crystal, case, theory, remark, activation barrier from the adsorbed reactant [eV], reverse activation barrier from the separately adsorbed products [eV], energy of the transition state relative to the gas-phase reactant [eV], "energy of the transition state less that on the clean surface, both relative to the gas [eV]"
CH₄* → CH₃* + H* on Ru(0001) at a CH₃ precoverage of 6.9 nm⁻², slab area 1.02 × 10⁻¹⁴ cm² per cell, r2SCAN+rVV10//rev-vdW-DF2, the same calculation in rev-vdW-DF2 missed its lab check on clean surfaces' barriers, 0.70, 0.58, 0.55, 0.12